| Crystal | System | Theory | Remark | A$_{iso}$(⁷⁵As) [MHz] | ⁷⁵As anisotropic hyperfine constant b (A∥ = a + 2b) [MHz] |
|---|---|---|---|---|---|
| zinc-blende gallium monoarsenide | osmium replacing gallium (OsGa), charge 0, spin 1/2, about C3v symmetry, nucleus: As with 4 Ga at 2.45 to 2.46 Å, 6.24 Å from the atom with the most spin, mean of 3 alike | DD-PBE0 on HSE06 geometries | sensitive to the k-mesh; the isotropic part lacks core polarization | 73.8 | 5.82 |